- BaGa2HfO6 in P4/mmm, No. 123: DFT-r2SCAN formation enthalpy -2.5 eV/atom